The reaction F* + HfCl4 → Cl* + HfFCl3 on F-terminated amorphous HfO₂ (6.7 F nm⁻²) (1.19 nm² surface unit cell, gas-phase pressure of 10 Pa) was studied in transition-state theory on ωB97M-V//r2SCAN+rVV10 (remark: r2SCAN+rVV10 missed its lab check on sticking probabilities; includes a rearrangement of the surface; one patch of a glass that a learned potential made; the saddle may be that of another motion; the slab has a lower form), where its Arrhenius activation energy of the reaction from the adsorbed state (250 °C) equals 0.92 eV, its log10 of the rate constant of the reaction from the adsorbed state in s⁻¹ (250 °C) equals 3.9 and its log10 of the forward rate per site in s⁻¹, ignoring the reverse reaction (250 °C) equals 3.7.